HISS + one-dimensional multiphonon theory with HSE06 coupling predicts that W on Hf's site next to a vacancy of O in monoclinic HfO2 (P21/c) (on the O site with 3 Hf neighbours at a mean 2.08 Å, net spin 1 μB at charge +3 and 2 μB at charge +2) (remark: the spin is unsure; the pair isn't bound at some charges; from an extrapolated curve; other routes probably dominate; such values missed their lab check badly, and real capture can be far faster) has a direct multiphonon-emission cross section for conduction-band electron capture at 300 K, q = +3 of 2.1e-22 cm².
r2SCAN with HSE06 band edges gives a H interstitial defect (H_i) in cubic ordered Ga0.75Al0.25P (P-43m) (chemically ordered alloy, elemental reservoirs (Δμi = 0 for all species)) (remark: a lower state may be missing; not checked against measurements) an energy of defect formation with the Fermi level at the gap centre of 1.48 eV and an energetically most favorable charge state, Fermi level halfway between VBM and CBM of 1 e.
HSE06 on r2SCAN geometries predicts that the nearest metal to an H on metal at interstitial H (charge -1) in amorphous InZnO_x (In/Zn = 1/3) (remark: such values missed their lab check; a learned potential made the glass; some sites may ionize in a larger cell; some sites aren't minima in HSE06; some sites include a lasting rearrangement of the glass; most sites probably have a lower form) has a mean absolute ⁶⁷Zn quadrupolar coupling constant C_Q over 26 sites where that atom is Zn of 17.9 MHz, a ⁶⁷Zn NMR quadrupolar coupling magnitude abs(C_Q), lowest of 26 Zn sites of 7.6 MHz, an upper end of the range of ⁶⁷Zn C_Q magnitudes across 26 sites occupied by zinc of 45.3 MHz, a ⁶⁷Zn NQCC (C_Q) magnitude scatter (1σ, N = 26 Zn sites) of 7.7 MHz, an average of abs(C_Q) for zinc-67 over the 20 sites where it is bound to 3 O and 1 H of 18.5 MHz and an average of abs(C_Q) for zinc-67 over the 5 sites where it is bound to 4 O and 1 H of 16.1 MHz.
r2SCAN predicts that diffusion of the Hf_B-V_B complex in cubic BN (F-43m) (path: the lowest for long-range travel, charge -2) (remark: not checked against measurements) has an activation energy for migration under hydrostatic strain, volume change -1.5% of 5.168 eV, an activation energy for migration under hydrostatic strain, volume change +1.5% of 5.084 eV, an activation energy for migration in the most favorable orientation, (001) biaxial strain of -2% of 5.285 eV, an activation energy for migration in the most favorable orientation, (001) biaxial strain of +2% of 4.993 eV, a migration energy at -1% strain under uniaxial stress along [110], most favorable orientation of 5.176 eV and a migration energy at +1% strain under uniaxial stress along [110], most favorable orientation of 5.010 eV.
DD-PBE0 on HSE06 geometries predicts that Ga-site Be (Be_Ga) in beta-Ga2O3 (C2/m) (charge +1, spin 1, on the Ga site with 4 O at a mean 1.84 Å, about C1 symmetry, nucleus: Ga with 4 O at 1.81 to 1.93 Å, 3.37 Å from the atom with the most spin) (remark: a lower, rearranged state exists; the isotropic part lacks core polarization) has an A_iso(⁶⁹Ga) of -33.0 MHz and a dipolar hyperfine coupling T(⁶⁹Ga) (A∥ = A_iso + 2T) of -0.57 MHz.
r2SCAN gives an O atom (bonded to 1 In and 2 Ga at 1.85 to 2.11 Å) in amorphous InGaO_x (In/Ga = 2/1) (defect-free, melt-quenched sample 5) (remark: such values missed their lab check; a learned potential made the glass) a ¹⁷O NMR quadrupolar coupling parameter C_Q of 5.35 MHz and a quadrupolar asymmetry of 0.46.
PBEsol on HSE06 geometries predicts that Ti on Mg's site next to a vacancy of O in MgO (Fm-3m) (charge +1, spin 1/2, about C2v symmetry, nucleus: Ti with 5 O at 2.01 to 2.13 Å, part of the defect and with the most spin) (remark: transition-metal guests' couplings missed their lab check; the orbital term is left out, and may be large) has a ⁴⁷Ti anisotropic hyperfine coupling b (A∥ = a + 2b) of 15.1 MHz.
r2SCAN gives a Zn atom (bonded to 4 O; 3.15 Å from the defect) at an O vacancy (charge 0; the missing O was bonded to 1 Ga and 2 Zn; nearest metals Ga at 1.5 Å, Zn at 1.7 Å, Zn at 2.2 Å, Zn at 3.1 Å and Zn at 3.2 Å) in amorphous 1:1:4 indium-gallium-zinc oxide (remark: such values missed their lab check; a learned potential made the glass) a C_Q(⁶⁷Zn) of 44.5 MHz and a quadrupolar asymmetry of 0.15.